reaction Ru(CH2CHCHCH2)(PhEt)* → Ru(cyclo[C(CHCH3)CHCHCHCHCH])(CH2CHCHCH2)* + H* on Ru(0001) precovered with 1.3 PhEt per nm², 1.59 nm² cell, PhEt: ethylbenzene
functional: harmonic transition-state theory on rev-vdW-DF2
remark: this method missed its lab check on clean surfaces' barriers; an adsorbate's ring lies on the surface, and has nearly left its metal; may be too fast, as any rise to the separated fragments isn't counted
log10 of the forward rate constant in s⁻¹ (200 °C): 9.1
log10 of the forward rate constant in s⁻¹ (300 °C): 9.7
log10 of the forward rate constant in s⁻¹ (400 °C): 10.1

the reaction cyclo[CCHCH(O)CHCH]* + O* → cyclo[CCCHCH(O)CH]* + OH* on Rh(100)
functional: harmonic transition-state theory on optB88-vdW//rev-vdW-DF2
remark: the same calculation in rev-vdW-DF2 missed its lab check on barriers
log10 of the forward rate constant in s⁻¹ (200 °C, per site at unit coverages): 0.7
log10 of the forward rate constant in s⁻¹ (300 °C, per site at unit coverages): 2.8
log10 of the forward rate constant in s⁻¹ (400 °C, per site at unit coverages): 4.3
log10 of the backward rate constant in s⁻¹ (300 °C, per site at unit coverages): 3.9